Calculated properties

At the HSE level, a Bi-vacancy complex in Si (charge 0, spin 1/2, about Cs symmetry, nucleus: Bi with 3 Si at 2.71 Å, part of the defect, 3.35 Å from the atom with the most spin) (remark: the ground state is unsure; may be spin-contaminated; the isotropic part lacks core polarization) shows a ²⁰⁹Bi hyperfine coupling, principal component smallest in absolute value of 1777 MHz, an intermediate-magnitude principal value of the ²⁰⁹Bi hyperfine tensor of 1796 MHz and a ²⁰⁹Bi A_zz (principal hyperfine value of largest magnitude) of 1989 MHz.